SCAN gives B1 CHf (remark: doubtful) a density of states within about 0.4 eV of the Fermi energy of 0.123 states/eV per atom.